DFT results

We ran r²SCAN+rVV10 on Hf3Bi2Te2 (space group C2/m) and found that its ω$_p$ is 3.44 eV, its root-mean-square Fermi velocity is 4.50 ×10⁵ m/s, its λ × ρ$_0$ is 19.8 ×10⁻¹⁶ Ω m², its minimum plasma frequency is 1.24 eV, its largest intraband plasma frequency is 4.39 eV and its figure of merit ρλ along the optimal transport axis is 12.8 ×10⁻¹⁶ Ω m².
When CoY$_2$La$_2$ (space group C2/m, no. 12) is calculated with DFT (r2SCAN), the ω$_p$ is 2.33 eV, the root-mean-square Fermi velocity is 2.38 ×10⁵ m/s, the λ × ρ$_0$ is 22.9 ×10⁻¹⁶ Ω m², the minimum plasma frequency is 1.70 eV, the largest intraband plasma frequency is 2.96 eV and the figure of merit ρλ along the optimal transport axis is 14.9 ×10⁻¹⁶ Ω m².